r²SCAN run on AuF6Rb2Tl (space group Fm-3m, no. 225), in the Rb2AgTlF6 lattice (remark: doubtful) finished: mean distance from the Au site to its 6 nearest neighbours = 2.318 Å